Q: What does r2SCAN give for the Al-Si pair (Al on Cu's site and Si on Cu's site) in Cu (Fm-3m) (108-site supercell, 4.40 Å apart, on lattice sites 4.37 Å apart, sharing 2 host neighbours)?
A: The minimum Si-Cu distance is 2.50 Å and the offset Δr(Si) from the lattice site is 0.02 Å.

Task: estimate the r2SCAN+rVV10 result for a single tungsten adatom on ruthenium (0001) subjected to 1.5% in-plane biaxial compression (remark: this method missed its lab check on metal adatoms).
Answer: Ead, free-atom reference (negative for exothermic adsorption) -6.695 eV

Task: estimate the r2SCAN+rVV10 result for a 6-atom Ru cluster on graphene (unreacted with the surface) (remark: this method missed its lab check).
Answer: energy of the heaped or upright form less the flat-lying form -2.89 eV

Q: What does RPBE-D3//r2SCAN+rVV10 give for EtI adsorbed on Si(100)-(2×1), with one OH and one H on each dimer, and every OH on the same side of the row (undissociated, 0.85 molecules/nm²) (remark: not checked against measurements)?
A: The adsorption energy E_ads (negative = exothermic) is -0.40 eV.